Simulation summary

Task: estimate the HSE result for BiMgFeO₅ in P2₁/c.
Answer: computed band-gap energy 2.07 eV

Task: estimate the HSE result for Sn₃F₈ in P2₁/c.
Answer: computed band-gap energy 4.50 eV

Q: What does HSE give for Na₃Sc₂USe₆ in C2/m?
A: The computed band-gap energy is 0.88 eV.

Task: estimate the HSE result for C₃H₅ClN₂O in P2₁/c.
Answer: computed band-gap energy 5.67 eV

Q: What does HSE give for CoPO₄ in Pca2₁?
A: The computed band-gap energy is 3.03 eV.

Q: What does r2SCAN+U give for Fr₂RbMoF₆ in Fm3̄m?
A: The computed band-gap energy is 3.81 eV.

Q: What does HSE give for HfZr3Se8 in R-3m?
A: The computed band-gap energy is 0.89 eV.

Q: What does r²SCAN give for La5FeZn2 in Pbam?
A: The computed band-gap energy is 0.00 eV.